Computed values

Q: What does HSE06 give for ordered AgCd0.5Zn1.5GaSe4 (P1)?
A: The theoretical bandgap is 1.81 eV.

Q: What does r2SCAN+rVV10, averaged at 300 K give for hexagonal InGaO3 (P63/mmc)?
A: The avg. m_h* is 2.60 mₑ.

Task: estimate the r2SCAN result for the SrLaMgTaO6 (001) surface (Pc).
Answer: E_surf 1.40 J m⁻²

Q: What does r2SCAN give for the Mg2CdTeSe2 (310) surface (Cmc2_1)?
A: The E_surf is 0.38 J m⁻².